Calculated properties

When AlGa3P2Sb2 (Cmm2) is calculated with DFT-r2SCAN, the heat of formation is -0.33 eV atom⁻¹.
When Ni2AuGa (Fm-3m) is calculated with AM05, the heat of formation is -0.22 eV atom⁻¹.
We ran DFT-HSE06 on AlInN4Sc2 (C2/m) (-2.4% uniaxial strain along [100]) and found that its calculated VBM–CBM gap is 2.70 eV.
When As4Co2LaMn2Y (C222) (on the lattice of LaYMn2Co2P4) is calculated with PBEsol+SOC, the DOS within ~0.2 eV of E_F is 0.532 states/eV per atom.
We ran PET-OMat-S+D3(BJ) (machine-learned potential) on Cl2HK (I4/mcm) and found that its heat of formation is -1.52 eV atom⁻¹.
When CsNa2Au3Bi2 (R-3m) is calculated with optPBE-vdW (remark: doubtful: it relaxed to a cell whose proportions differ from the given one's by over 8%), the lowest zone-center optical phonon frequency (negative if imaginary) is 16.83 1/cm.
When Ba2O6SeZn (Fm-3m) is calculated with GAM (remark: without LO-TO splitting), the highest Γ-point phonon frequency is 589 1/cm.
We ran BLYP on F6LiRu (P312) (+3% biaxial strain in the (11-20) plane, other dimensions held) and found that its net spin moment is 0.38 μB/atom.